Calculated properties

DFT (r2SCAN) predicts that Bi2MgO5 (space group P21/c) has an energy offset between the first and second valence bands of 0.00 eV.

r2SCAN+U gives chromium oxide (CrO2) (space group Pnma) an absorption cross section per unit volume of a small sphere in water from 400 to 700 nm of 11 μm²/μm³ and an absorption cross section per unit volume of a small sphere in water from 700 to 1350 nm of 15 μm²/μm³.

r2SCAN+rVV10 shifted to the HSE06 gap predicts that Ag3AsSe4 (space group Pmn2_1) has an a-axis refractive index at 589 nm of 3.13, a refractive index along the b axis at 589 nm of 3.88 and a c-axis refractive index at 589 nm of 3.94.

DFT (r2SCAN) predicts that SrNiGeSi2 (space group I4mm) has a Ni 3d electron count per atom (filled states) of 8.9, an occupied Ni 3d band center relative to the Fermi level of -2.49 eV, a Ge 4s electron count per atom (filled states) of 1.5, an occupied Ge 4s band center relative to the Fermi level of -8.65 eV, a Ge 4p electron count per atom (filled states) of 3.1 and an occupied Ge 4p band center relative to the Fermi level of -3.43 eV.

DFT (r2SCAN) predicts that the 119Sn Mössbauer spectrum of Ga3Sn2 (space group R-3m) has a Sn IS vs. CaSnO3 or SnO2 of 2.54 mm/s, a Sn quadrupole splitting of 0.26 mm/s, a Sn-site Vzz of -3.10 ×10²¹ V/m² and an electric field gradient asymmetry η at the tin nucleus of 0.00.

r2SCAN+rVV10 predicts that cesium iron titanium sulfide (Cs2FeTiS4) (space group Fddd) has a S NQCC (absolute value) of 4.01 MHz and a max. NQR freq. (S) of 2.17 MHz.

DFT (r2SCAN) predicts that intermetallic HfCuZn2 (space group F-43m) has a ΔHf of -0.18 eV per atom.

DFT (r2SCAN) predicts that intermetallic Ba3Cu2Ag4 (space group C2/m) has a real part of the dielectric function at 633 nm of -6.9 and an imaginary part of the dielectric constant at a wavelength of 633 nm of 13.

r2SCAN+U shifted to the HSE06 gap gives rubidium nickel palladium fluoride (Rb2NiPd3F12) (space group C2) a long-wavelength refractive index of 1.77, an optical dielectric constant of 3.12, a refractive index at a wavelength of 589 nm of 1.91, a birefringence Δn at long wavelengths of 0.169, a birefringence at a wavelength of 589 nm of 0.309 and a direct optical absorption onset E_onset at 1 μm⁻¹ of 2.62 eV.

r2SCAN+rVV10 shifted to the HSE06 gap gives C25H31O2Rh (space group P1) a long-wavelength refractive index of 1.77, an optical dielectric constant of 3.15, a refractive index at a wavelength of 589 nm of 1.82, a birefringence Δn at long wavelengths of 0.193, a birefringence at a wavelength of 589 nm of 0.230 and a Vd of 23.

DFT (r2SCAN) gives intermetallic WPd7 (space group I4/mmm) a real part of the dielectric function at 633 nm of -13 and an imaginary part of the dielectric constant at a wavelength of 633 nm of 30.

DFT (r2SCAN) predicts that LaPtZn3 (space group Cmcm) has a D(EF) with spin-orbit interaction of 0.35 per eV per atom and a cohesive energy including spin-orbit coupling of 3.32 eV per atom.